DFT (r2SCAN) predicts that Nb3NiSi3 in C2/m, #12 has a modulus of rigidity of 106 GPa, a Young's modulus (Y) of 272 GPa, a Poisson ratio of 0.28, a calculated density of 6.89 g/cm3, a bulk modulus under hydrostatic loading of 208 GPa and an A^U of 0.21. DFT (r2SCAN) predicts that Ba4SrO5 in I4/m has a modulus of rigidity of 39.7 GPa, a Young's modulus (Y) of 102 GPa, a Poisson ratio of 0.28, a calculated density of 5.82 g/cm3, a bulk modulus under hydrostatic loading of 77.6 GPa and an A^U of 0.03. DFT (r2SCAN) gives Ba3Mg2Ag2Au4 in P-3m1, #164 a modulus of rigidity of 15.7 GPa, a Young's modulus (Y) of 42.1 GPa, a Poisson ratio of 0.34, a calculated density of 7.68 g/cm3, a bulk modulus under hydrostatic loading of 41.6 GPa and an A^U of 0.21. r²SCAN+U gives SrCr2(SeO3)4 in P2/m a modulus of rigidity of 36.5 GPa, a Young's modulus (Y) of 91.1 GPa, a Poisson ratio of 0.25, a calculated density of 4.35 g/cm3, a bulk modulus under hydrostatic loading of 56.8 GPa and an A^U of 1.1.